Simulation summary

Within PBE+D3(BJ), diopside (CaMgSi2O6) (+2% equibiaxial strain in (001)) is found to have a mh* (harmonic average over directions) of 2.019 m_e. ScLuTa2O8 (P2, no. 3) was studied in mBJ, where its mh* (harmonic average over directions) equals 2.362 m_e. Sc2Cd3SnO8 (Cm, no. 8) (uniaxial strain ε = +3% along [001]) was studied in r²SCAN, where its mh* (harmonic average over directions) equals 4.056 m_e, its strain energy per atom equals 3.758 meV atom⁻¹ and its uniaxial stress σ (positive in tension) equals 3.091 GPa. Sn3S2Se4 (P-3m1, no. 164) was studied in r²SCAN+D3(BJ), where its mh* (harmonic average over directions) equals 0.533 m_e. Within DFT-LDA, WMo3O12 (Pm, no. 6) (+0.5% equibiaxial strain in (001)) is found to have a mh* (harmonic average over directions) of 1.726 m_e. Within RPBE, CdHfO3 (Cm, no. 8) is found to have a mh* (harmonic average over directions) of 1.473 m_e. Within GGA-PBEsol, InAlO3 (R3c, no. 161) (uniaxial strain ε = +1.5% along [1-100]) (remark: doubtful) is found to have a mh* (harmonic average over directions) of 2.778 m_e. β-NaFeO2-type ZnGeN2 was studied in PBE+D3(BJ), where its mh* (harmonic average over directions) equals 0.462 m_e. GeSi3O8 (C2, no. 5) (uniaxial strain ε = -1.5% along [010]) was studied in GLLB-SC, where its mh* (harmonic average over directions) equals 2.842 m_e. La2GeCl2 (R-3m, no. 166) was studied in rev-vdW-DF2 (remark: doubtful), where its mh* (harmonic average over directions) equals 0.821 m_e. Within r²SCAN, Ca3BN2Br3 (R32, no. 155) (+3% equibiaxial strain in (0001)) (remark: doubtful) is found to have a mh* (harmonic average over directions) of 3.775 m_e. Pb3SSeTe (P3m1) was studied in DFT-LDA (remark: doubtful), where its mh* (harmonic average over directions) equals 0.124 m_e. Bi2WO6 (Cmce, no. 64) was studied in rSCAN (remark: doubtful), where its mh* (harmonic average over directions) equals 1.920 m_e. BaSrHfTiO6 (F-43m, no. 216) was studied in GGA-PBE (remark: doubtful), where its mh* (harmonic average over directions) equals 1.145 m_e. Mg2Cd2SSeTe2 (Pmm2) was studied in r²SCAN (remark: doubtful), where its mh* (harmonic average over directions) equals 0.372 m_e. Within DFT-LDA, TiSi3O8 (R3m, no. 160) (shear strain of +2.25% between the [0001] and [1-100] directions) (remark: doubtful: the differences between the cells may be largely numerical noise or rounding) is found to have a mh* (harmonic average over directions) of 1.450 m_e. Within r²SCAN, Ca3PCl3 (Pm-3m) (on the lattice of Ca3AsCl3) is found to have a mh* (harmonic average over directions) of 0.501 m_e. Within r²SCAN+D3(BJ), Rb2CaH2Cl2 (P4/mmm, no. 123) (remark: doubtful) is found to have a mh* (harmonic average over directions) of 2.177 m_e. HfSn2S5Se (P3m1, no. 156) was studied in GGA-PBE, where its mh* (harmonic average over directions) equals 0.564 m_e. SbSI (Pnma, no. 62) was studied in r²SCAN+D3(BJ) (remark: doubtful), where its mh* (harmonic average over directions) equals 0.606 m_e. Within r²SCAN, Cd6SeSTe4 (C222) is found to have a mh* (harmonic average over directions) of 0.220 m_e. Within DFT-LDA, Ge3Si3N8 (C2, no. 5) (uniaxial strain ε = -2.4% along [001]) (remark: doubtful) is found to have a mh* (harmonic average over directions) of 1.311 m_e. Within LAK, Ba3ZrSn2O9 (P4/mmm) is found to have a mh* (harmonic average over directions) of 1.621 m_e. Pb2BiTaO6 (Pmm2, no. 25) was studied in r²SCAN (remark: doubtful), where its mh* (harmonic average over directions) equals 1.473 m_e.